Simulation summary

formula & method & energy referenced to the starting point [eV] \\
\hline
Si: silicon with 1 B and 1 C added, in charge state +1, structure 39c001 & PBEsol & -0.40 \\